Computed values

[B(HPO₄)(OH)₂]− in water (trigonal planar, singlet, ligand bound by 1 phosphoryl O, protonated at phosphoryl O; ligand, in any protonation state: phosphate) was studied in ωB97M-V/SMD//B3LYP-D4 with no outer waters, where its Wiberg bond order from B to the ligand's phosphoryl O equals 0.92, its minimum boron–hydroxide Wiberg bond index equals 1.01 and its maximum B–OH Wiberg bond index equals 1.03.